First-principles data

When a surface Cu atom (bonded to O; 2.8 Å below the adsorbate-free surface's top heavy atom) beside the adsorbed product of the step HfCl4 → HfCl3* + Cl* on clean Cu2O(111) (areal coverage of 0.81 per square nanometer) is calculated with HSE06 ΔSCF on r2SCAN+rVV10 geometries (remark: its lab check passed, but had no case like this; another termination may be more stable; the surface is metastable, as it has a lower form; the product may have lower forms; less sure, as electrons probably drifted into a level that the hole pulls down; less sure for a transition metal in a compound), the XPS chemical shift of Cu 2p3/2 from the substrate component is 0.25 eV.
We ran r2SCAN ΔSCF on r2SCAN+rVV10 geometries on a Cu atom (in C5H7CuO2; bonded to O, and to 3 Ru of the surface) of the adsorbed product of the step Cu(acac)2 → Cu(acac)* + acac* on adsorbate-free Ru (0001) facet (areal coverage of 0.99 per square nanometer) (remark: not checked against measurements; the product may have lower forms; less sure for a transition metal in a compound) and found that its core-level Cu 2p3/2 binding-energy shift (relative to Cu bonded to 2 O and 2 C in gaseous Cu(hfac)(vtms), after adding the adsorbate-free surface's work function) is -2.52 eV, its initial-state part of the Cu 2p3/2 shift (relative to Cu bonded to 2 O and 2 C in gaseous Cu(hfac)(vtms), after adding the adsorbate-free surface's work function) is 0.13 eV and its final-state (screening) part of the Cu 2p3/2 shift (relative to Cu bonded to 2 O and 2 C in gaseous Cu(hfac)(vtms), after adding the adsorbate-free surface's work function) is -2.65 eV.